First-principles data

| compound | symmetry | system | method | result |
|---|---|---|---|---|
| AlSiO3(10-10) surface | P-31m, #162 | 8.2 Å slab | r2SCAN+D4 | ionization potential 6.1 eV |
| La4Au2Ag3 | P-3m1 | neutral Ag vacancy (11-fold site), 36-atom cell | HSE06 hybrid DFT | density of states within about 0.4 eV of the Fermi level 0.607 states/eV per atom |
| stannite HgCu2GeS4 | - | Se_Cu, substituted fraction x = 1/8 | PET-OMat-S (machine-learned potential) | substitution energy 2.2 eV |
| AlPt2MgBa | I-4m2, #119 | - | r2SCAN+rVV10 | density of states within about 0.4 eV of the Fermi level 0.429 states/eV per atom |